[LAK] monoclinic CaMg11Pd (space group C2/m) (remark: doubtful: it includes the strain energy of another functional's geometry): formation energy = -0.12 eV atom⁻¹
[vdW-DF] NaHf3O6 (space group Cm) (remark: doubtful: it includes the strain energy of another functional's geometry): formation energy = -3.24 eV atom⁻¹
[r²SCAN] hexagonal Ga3Hf3NiRh2 (space group P-62m): formation energy = -0.82 eV atom⁻¹
[MACE-MPA-0 (machine-learned potential)] FeCoNi3Pt3 (space group C2/m): formation energy = -0.12 eV atom⁻¹
[GGA-PBEsol] tetragonal Ge2Ni2PtRh (space group P4mm): formation energy = -0.45 eV atom⁻¹
[HSE06] K2PdCdHgCl8 (space group Cm): formation energy = -1.24 eV atom⁻¹
[HSE06] orthorhombic ReS4W (space group Pmmn) (remark: doubtful: it includes the strain energy of another functional's geometry): formation energy = -0.59 eV atom⁻¹
[r²SCAN] tetragonal InIr2Ti (space group P4/mmm): formation energy = -0.64 eV atom⁻¹